K2CdO2 (No. 139) | DFT-PBEsol (remark: doubtful) | directional harmonic mean hole mass ⟨1/m_h*⟩⁻¹ 2.259 m0
Mg3Zn3SnO8 (C2/m) | DFT-PBEsol | conduction-band effective mass 0.25 m0
MgHf2N (No. 12) | OFR2 | density of states within about 0.4 eV of the Fermi energy 0.517 states/eV per atom
Na2CdSnSe4 (I-4) | vdW-DF3-opt1 (remark: doubtful: it relaxed to a cell whose proportions differ from the given one's by over 8%) | calculated E_gap 1.2 eV
MgZn4O5 (C2/m) | DFT-r2SCAN | enthalpy of formation -1.8 eV per atom
LaY2Tl3Se6 (C2/m) | SevenNet-l3i5 (machine-learned potential) | volume 31 Å^3/atom
HfTiZr2N (Pmmm) | DFT-r2SCAN | density of states within about 0.4 eV of the Fermi energy 0.866 states/eV per atom | alloy formation enthalpy from the P4/mmm parent compounds Hf2Zr2N and Ti2Zr2N -2.831 meV/atom
B2NP (No. 156), +3% equibiaxial strain in (11-20), other strain components zero | DFT-HSE06 | calculated minimum vertical band gap 1.455 eV